Formula	Symmetry	Method	Result
tetragonal AgIn5Se8	P-42m, #111	r²SCAN+rVV10	density of states effective mass for electrons 0.13 m_e; CB effective density of states at 300 K 1.2e+18 cm^-3; energy separation between the two lowest conduction bands 1.19 eV; hole effective mass mh* 1.3 m_e; valence band DOS mass 5.3 m_e; valence band effective density of states Nv at 300 K 3e+20 cm^-3
rhombohedral Cs2AcU3O12	R-3m, #166	r2SCAN	electron occupation of the 5p subshell per cesium atom 5.9; normalized first moment of the occupied Cs 5p projected density of states about EF -6.60 eV; electron occupation of the 6d subshell per actinium atom 0.9; normalized first moment of the occupied Ac 6d projected density of states about EF -2.76 eV; electron occupation of the 5f subshell per actinium atom 0.4; normalized first moment of the occupied Ac 5f projected density of states about EF -2.01 eV
tetragonal Sr2Pt4SbAs3	P-4m2, #115	r2SCAN	electron occupation of the 5d subshell per platinum atom 9.0; normalized first moment of the occupied Pt 5d projected density of states about EF -3.54 eV; electron occupation of the 5s subshell per antimony atom 1.7; normalized first moment of the occupied Sb 5s projected density of states about EF -9.90 eV; electron occupation of the 5p subshell per antimony atom 3.5; normalized first moment of the occupied Sb 5p projected density of states about EF -4.06 eV
tetragonal Y2CoZnC	P4/mmm, #123	r2SCAN	net spin moment 0.0 μ_B/atom
hexagonal Nb4AuC2O	P-6m2, #187	r2SCAN	Re(ε) at 633 nm -5.4; imaginary part of the dielectric constant at a wavelength of 633 nm 21
rhombohedral YAu4Zn2Al	R-3m, #166	r2SCAN	R at λ = 450 nm 64 %; R at λ = 550 nm 64 %; R at λ = 633 nm 68 %; R at λ = 650 nm 71 %
triclinic HgC2NH2I2	P-1, #2	r²SCAN+rVV10	VB1–VB2 splitting 0.04 eV
Ba3Au2Sb2	C2/m	r²SCAN+rVV10	free-carrier plasma frequency 2.54 eV; Fermi velocity vF (rms) 4.05 ×10⁵ m/s; resistivity–mean free path product (ρλ) 36.6 ×10⁻¹⁶ Ω m²; ωp,min 1.19 eV; maximum plasma energy ħω_p 3.03 eV; ρλ product along the best axis 26.4 ×10⁻¹⁶ Ω m²